UPTe in I4/mmm
functional: LDA
formation energy: -0.69 eV per atom

rhombohedral Ge2Si5C5Sn2 in R3m, no. 160
functional: r²SCAN
formation energy: 0.40 eV per atom

hexagonal NbIr2 in P6/mmm, no. 191
functional: r²SCAN
formation energy: -0.33 eV per atom

tetragonal MgZrPd2 in P4/mmm, no. 123
functional: PBEsol
formation energy: -0.66 eV per atom

tetragonal RuNiAl2 in P4/mmm, no. 123
functional: r2SCAN+rVV10
formation energy: -0.73 eV per atom

TiNiC2 in P4/nmm
functional: HSE06
formation energy: -0.18 eV per atom

tetragonal Mg5FeNi2O8 in P4/mmm, no. 123
functional: HSE06
remark: not the ground state
formation energy: -2.30 eV per atom

monoclinic SnHg5S6 in P2/m, no. 10
functional: LAK
remark: doubtful: it includes the strain energy of another functional's geometry
formation energy: 0.02 eV per atom

rhombohedral La2Sb2Te3 in R-3m, no. 166
functional: rVV10
formation energy: -0.25 eV per atom

cubic TaTiW2 in Fm-3m, no. 225
functional: SCAN
remark: doubtful: it includes the strain energy of another functional's geometry
formation energy: 0.00 eV per atom

tetragonal ScAuCd in P4/mmm, no. 123
functional: TM
formation energy: -0.46 eV per atom

trigonal Y2N3 in P-3m1, no. 164
functional: PBEsol
formation energy: -0.57 eV per atom

monoclinic TiSnS2Se2 in Cm, no. 8
functional: r2SCAN-L
remark: doubtful: it includes the strain energy of another functional's geometry
formation energy: -0.84 eV per atom

orthorhombic Pd3Au3In2 in Pmmm, no. 47
functional: AM05
remark: doubtful: it includes the strain energy of another functional's geometry
formation energy: -0.37 eV per atom

hexagonal ScBr2I in P63/mmc, no. 194
functional: HSE06
remark: doubtful: it includes the strain energy of another functional's geometry
formation energy: -1.24 eV per atom

trigonal WMoCo8Al2 in P3m1, no. 156
functional: PBEsol
formation energy: -0.11 eV per atom

orthorhombic Zr3Ti3C2N4 in Pmm2, no. 25
functional: PBEsol
formation energy: -1.59 eV per atom

orthorhombic Ta3W3Ru2 in Immm, no. 71
functional: HSE06
formation energy: -0.05 eV per atom

monoclinic magnesium germanium nitride in Cm, no. 8
functional: SevenNet-l3i5+D3(BJ) (machine-learned potential)
formation energy: -0.64 eV per atom

hexagonal Y3Ni2Au3 in P-62m, no. 189
functional: PBEsol
formation energy: -0.70 eV per atom

tetragonal MnCu2Ga in P4/mmm, no. 123
functional: MACE-MPA-0 (machine-learned potential)
remark: not the ground state
formation energy: -0.07 eV per atom

rhombohedral Ru3AgCo3 in R3m, no. 160
functional: PET-OMat-S (machine-learned potential)
formation energy: 0.29 eV per atom

trigonal ZrVI6 in P-31m, no. 162
functional: HSE06+D3(BJ)
remark: doubtful: it includes the strain energy of another functional's geometry
formation energy: -1.37 eV per atom

rhombohedral V3Mn4Si in R-3m, no. 166
functional: MS-PBEl
remark: doubtful: it includes the strain energy of another functional's geometry
formation energy: -0.42 eV per atom

manganese aluminium boride MAB phase
functional: RPA@PBEsol
remark: doubtful: it includes the strain energy of another functional's geometry
formation energy: -0.41 eV per atom

Pd4AuCuSn4 in Pm
functional: MACE-MPA-0 (machine-learned potential)
formation energy: -0.36 eV per atom

tetragonal Cu3S2Se in P-4m2, no. 115
functional: r²SCAN
formation energy: -0.26 eV per atom

orthorhombic La4PdO8 in Cmmm, no. 65
functional: HSE06
formation energy: -2.72 eV per atom

rhombohedral Cd3Be2Te5 in R3m, no. 160
functional: r²SCAN
formation energy: -0.43 eV per atom

TiNb5Si3 in R3
functional: r²SCAN
formation energy: -0.11 eV per atom

orthorhombic La3Fe2Ge2 in Immm, no. 71
functional: PBEsol
formation energy: -0.44 eV per atom

La2Co2PbGe3Si2 in Iba2
functional: SOGGA11
remark: doubtful: it includes the strain energy of another functional's geometry
formation energy: -0.63 eV per atom